DFT results

| compound | case | functional | remark | segregation energy from its most stable site in bulk Ir (negative if bound) [eV] |
|---|---|---|---|---|
| asymmetric CSL boundary of fcc Ir with an C interstitial, Σ75, 52.2°, (3 -4 0)/(2 -11 10) | site ranked 145 of 160 from the most stable by a learned potential, 0.9 solute atoms per nm² | r2SCAN | not checked against measurements; it moved off that site as it relaxed | -1.27 |